Compound, Space group, Theory, Remark, ω_max(Γ) [cm⁻¹]
elpasolite Rb2NaYF6, -, r²SCAN, has imaginary modes; without LO-TO splitting, 500
NaNbO3, Pna21, r²SCAN, without LO-TO splitting, 915
orthorhombic Al1 N1 O1 Zn1, "Pca2_1, No. 29", r²SCAN, without LO-TO splitting, 763
monoclinic Ir1 P2, "P2_1/c, No. 14", r²SCAN, without LO-TO splitting, 526